DFT results

We ran PBEsol on FeMnAl$_2$ (P4/mmm, tetragonal) and found that its density of states within about 0.2 eV of the Fermi level is 0.797 states/eV per atom, its mean Fermi velocity is 2.670 10⁵ m/s, its spin polarisation near the Fermi level is -57.70 %, its shear modulus (Hill average) is 104.3 GPa, its Young's modulus (Hill average) is 259.0 GPa and its elastic constant C11 is 275.3 GPa.

We ran LDA on Mo$_5$Fe (C2/m, monoclinic) and found that its density of states within about 0.2 eV of the Fermi level is 0.852 states/eV per atom, its spin polarisation near the Fermi level is 25.37 % and its largest spin moment on one atom is 2.240 μB.

We ran PBEsol on a two-dimensional crystal of TiSn$_2$Se$_6$ (+4% biaxial strain in its plane) and found that its density of states within about 0.2 eV of the Fermi level is 0.269 states/eV per atom, its energy relative to the unstrained cell is 26.83 meV/atom and its mean in-plane stress, positive in tension is 2.434 N/m.

We ran r2SCAN on VSTe (P2/m) and found that its density of states within about 0.2 eV of the Fermi level is 0.414 states/eV per atom, its spin polarisation near the Fermi level is 78.15 % and its largest spin moment on one atom is 1.488 μB.

When UBi$_2$ (P4/nmm, tetragonal) is calculated with PBEsol+SOC (remark: not the ground state), the density of states within about 0.2 eV of the Fermi level is 1.970 states/eV per atom, the largest spin moment on one atom is 1.551 μB and the largest orbital moment on one atom, in size is 2.912 μB. As measured, it has an ordered moment of 2.1 μB (Cu2Sb type, for U, neutron diffraction).

When Co$_2$Al$_2$Ge (P$\bar{3}$m1, trigonal) is calculated with PBEsol, the density of states within about 0.2 eV of the Fermi level is 0.625 states/eV per atom.

We ran PBEsol on Y$_2$Cu$_2$Se (P$\bar{6}$m2, hexagonal) (on the lattice of Y2Cu2Te) and found that its density of states within about 0.2 eV of the Fermi level is 0.587 states/eV per atom.

We ran PBEsol on Co$_2$GaGe (Fm$\bar{3}$m, cubic) (+0.75% uniaxial strain along [111]) and found that its density of states within about 0.2 eV of the Fermi level is 0.415 states/eV per atom, its mean Fermi velocity is 4.549 10⁵ m/s, its spin polarisation near the Fermi level is 26.49 %, its largest spin moment on one atom is 0.616 μB, its magnetocrystalline anisotropy (positive for an easy axis) is -0.002 meV/atom and its magnetocrystalline anisotropy per volume (positive for an easy axis) is -0.032 MJ/m³.

When AlNbCN (P$\bar{6}$m2, hexagonal) is calculated with PBEsol, the density of states within about 0.2 eV of the Fermi level is 0.443 states/eV per atom.

When Ta$_5$Cr$_2$ (R$\bar{3}$m, rhombohedral) (+1.5% biaxial strain in the (0001) plane, other dimensions held) is calculated with optPBE-vdW, the density of states within about 0.2 eV of the Fermi level is 1.143 states/eV per atom, the energy relative to the unstrained cell is 9.890 meV/atom and the mean in-plane stress, positive in tension is 6.286 GPa.

When ScCr$_2$Ge$_2$ (I4/mmm, tetragonal) (-1.5% biaxial strain in the (001) plane) is calculated with HSEsol, the density of states within about 0.2 eV of the Fermi level is 0.248 states/eV per atom, the largest spin moment on one atom is 3.432 μB, the energy relative to the unstrained cell is 4.419 meV/atom and the mean in-plane stress, positive in tension is -2.902 GPa.

When MnPt$_7$ (I4/mmm, tetragonal) (+1% uniaxial strain along [110]) is calculated with N12, the density of states within about 0.2 eV of the Fermi level is 1.161 states/eV per atom, the spin polarisation near the Fermi level is 21.38 % and the largest spin moment on one atom is 3.569 μB.